Task: estimate the r2SCAN result for the Au_{Pd} defect (next to 8 Pd and 4 W) in WPd7 (I4/mmm) (1-in-28 replacement).
Answer: substitutional energy 0.7 eV